Computed values

| Formula | Space group | Case | Method | Remark | Surface energy σ [J m⁻²] |
|---|---|---|---|---|---|
| Ag₇Cu₂(010) surface | P-1 | 9.6 Å thin film | DFT-r2SCAN | - | 1.17 |
| Pt₂Sn(100) surface | I4/mmm | 5.9 Å thin film | r²SCAN+SOC | doubtful: it includes the strain energy of another functional's geometry | 1.47 |
| Cs₂AgCl(001) surface | Cmcm | 19.5 Å thin film | DFT-r2SCAN | - | 0.19 |
| In₄AlP₂As₃(010) surface | Cm | 4.2 Å thin film | DFT-PBEsol | - | 0.54 |
| Cu2HgGeS3Se | Cm | (010) surface, 7.8 Å film | MACE-MPA-0 (machine-learned potential) | - | 0.39 |
| SrMgLaIn(110) surface | P4mm | 8.4 Å thin film | r²SCAN+SOC | doubtful: it includes the strain energy of another functional's geometry | 0.65 |
| Ta₃VW₄(110) surface | P4/mmm | 11.2 Å thin film | DFT-HSE06 | doubtful: it includes the strain energy of another functional's geometry | 3.16 |
| BaMgSi(010) surface | Pnma | 9.5 Å thin film | DFT-r2SCAN | - | 0.79 |
| Nb₂ZnAl₃(10-10) surface | P6₃/mmc | 8.9 Å thin film | DFT-PBEsol | - | 2.05 |
| Zr2VN2 | C2/m | (001) surface, 11.0 Å film | MACE-MPA-0 (machine-learned potential) | - | 1.85 |
| HfRhNiSn(110) surface | F-43m | 6.7 Å thin film | r²SCAN+rVV10 | - | 1.74 |
| MgAg₂GeO₄(100) surface | I-4 | 10.0 Å thin film | DFT-r2SCAN | - | 0.98 |
| Y₃Si(010) surface | Pnma | 4.5 Å thin film | r²SCAN+SOC | doubtful: it includes the strain energy of another functional's geometry | 1.20 |
| Zr₂MoB₆(10-10) surface | P6/mmm | 4.6 Å thin film | SG4 | doubtful: it includes the strain energy of another functional's geometry | 3.18 |
| anti-B-sesquioxide-type magnesium nitride(001) surface | - | 10.6 Å thin film | DFT-r2SCAN | - | 2.38 |
| CsYHgSe₃(110) surface | Cmcm | 12.2 Å thin film | DFT-r2SCAN | - | 0.34 |